Crystal, Space group, Theory, Result
Sc₃CoGe₂, Pnma, r2SCAN, Sc 3d PDOS per atom integrated over occupied states 1.8; barycentre of the filled part of the Sc 3d band referenced to the Fermi energy -1.89 eV; Co 3d PDOS per atom integrated over occupied states 7.9; barycentre of the filled part of the Co 3d band referenced to the Fermi energy -1.93 eV; Ge 4s PDOS per atom integrated over occupied states 1.4; barycentre of the filled part of the Ge 4s band referenced to the Fermi energy -8.87 eV
La₄RhPt, P2₁/m, r2SCAN, La 5d PDOS per atom integrated over occupied states 2.2; barycentre of the filled part of the La 5d band referenced to the Fermi energy -1.74 eV; La 4f PDOS per atom integrated over occupied states 0.2; barycentre of the filled part of the La 4f band referenced to the Fermi energy -1.91 eV; Rh 4d PDOS per atom integrated over occupied states 8.3; barycentre of the filled part of the Rh 4d band referenced to the Fermi energy -2.60 eV
Na₄Yb₂GeP₄, Cc, r2SCAN, P 3p PDOS per atom integrated over occupied states 4.1; barycentre of the filled part of the P 3p band referenced to the Fermi energy -2.95 eV
CuAlSiSe₄, I4̄, r2SCAN, Cu 3d PDOS per atom integrated over occupied states 9.8; VBM-referenced center of mass of the occupied Cu 3d partial DOS -1.17 eV; Al 3p PDOS per atom integrated over occupied states 1.7; Si 3p PDOS per atom integrated over occupied states 2.3; Se 4p PDOS per atom integrated over occupied states 4.6; VBM-referenced center of mass of the occupied Se 4p partial DOS -3.07 eV
Ag3BiF6, P21/c, r2SCAN, F 2p PDOS per atom integrated over occupied states 5.7; VBM-referenced center of mass of the occupied F 2p partial DOS -4.20 eV
SrBi(BO₃)₂, C2/c, r2SCAN, Bi 6s PDOS per atom integrated over occupied states 1.6; barycentre of the filled part of the Bi 6s band referenced to the Fermi energy -8.92 eV; Bi 6p PDOS per atom integrated over occupied states 1.2; barycentre of the filled part of the Bi 6p band referenced to the Fermi energy -5.45 eV; B 2p PDOS per atom integrated over occupied states 1.0; barycentre of the filled part of the B 2p band referenced to the Fermi energy -5.15 eV
Tl2CdBr2F2, I4/mmm, r2SCAN+rVV10, Br 4p PDOS per atom integrated over occupied states 5.4; VBM-referenced center of mass of the occupied Br 4p partial DOS -1.72 eV; F 2p PDOS per atom integrated over occupied states 5.7; VBM-referenced center of mass of the occupied F 2p partial DOS -3.49 eV
C₆H₄N₂Se, P2₁/c, r2SCAN+rVV10, C 2p PDOS per atom integrated over occupied states 2.7; VBM-referenced center of mass of the occupied C 2p partial DOS -4.70 eV; H 1s PDOS per atom integrated over occupied states 0.7; VBM-referenced center of mass of the occupied H 1s partial DOS -5.90 eV; N 2p PDOS per atom integrated over occupied states 3.5; VBM-referenced center of mass of the occupied N 2p partial DOS -3.27 eV
LiH₂Cl, Amm2, r2SCAN+rVV10, H 1s PDOS per atom integrated over occupied states 1.0; VBM-referenced center of mass of the occupied H 1s partial DOS -3.96 eV; Cl 3p PDOS per atom integrated over occupied states 5.8; VBM-referenced center of mass of the occupied Cl 3p partial DOS -0.57 eV
Lu₄Zr₃O₁₂, P1̄, r2SCAN, O 2p PDOS per atom integrated over occupied states 4.9; VBM-referenced center of mass of the occupied O 2p partial DOS -2.14 eV
Hf₃CuGa₃, C2/m, r2SCAN, Hf 5d PDOS per atom integrated over occupied states 3.0; barycentre of the filled part of the Hf 5d band referenced to the Fermi energy -1.95 eV; Cu 3d PDOS per atom integrated over occupied states 9.6; barycentre of the filled part of the Cu 3d band referenced to the Fermi energy -3.61 eV; Ga 4s PDOS per atom integrated over occupied states 1.1; barycentre of the filled part of the Ga 4s band referenced to the Fermi energy -6.99 eV
Na₂HfSnTe₄, P2/m, r2SCAN+rVV10, Te 5p PDOS per atom integrated over occupied states 4.7; barycentre of the filled part of the Te 5p band referenced to the Fermi energy -2.96 eV
ZrPd₁₅Bi₄, P4/mmm, r2SCAN, Zr 4d PDOS per atom integrated over occupied states 2.7; barycentre of the filled part of the Zr 4d band referenced to the Fermi energy -3.42 eV; Pd 4d PDOS per atom integrated over occupied states 9.3; barycentre of the filled part of the Pd 4d band referenced to the Fermi energy -3.02 eV; Bi 6s PDOS per atom integrated over occupied states 1.7; barycentre of the filled part of the Bi 6s band referenced to the Fermi energy -11.53 eV
Sr5Ca2Zn2, Cmce, r2SCAN, Zn 3d PDOS per atom integrated over occupied states 10; barycentre of the filled part of the Zn 3d band referenced to the Fermi energy -7.33 eV
Cs₂Ag₂Ni(SCN)₆·2H₂O, P2₁/c, r2SCAN+rVV10, C 2p PDOS per atom integrated over occupied states 2.1; VBM-referenced center of mass of the occupied C 2p partial DOS -4.58 eV; O 2p PDOS per atom integrated over occupied states 5.0; VBM-referenced center of mass of the occupied O 2p partial DOS -5.45 eV; N 2p PDOS per atom integrated over occupied states 3.7; VBM-referenced center of mass of the occupied N 2p partial DOS -3.98 eV
ScPd₁₅Zn₄, P4/mmm, r2SCAN, Sc 3d PDOS per atom integrated over occupied states 1.7; barycentre of the filled part of the Sc 3d band referenced to the Fermi energy -2.62 eV; Pd 4d PDOS per atom integrated over occupied states 9.4; barycentre of the filled part of the Pd 4d band referenced to the Fermi energy -2.65 eV; Zn 3d PDOS per atom integrated over occupied states 10; barycentre of the filled part of the Zn 3d band referenced to the Fermi energy -7.01 eV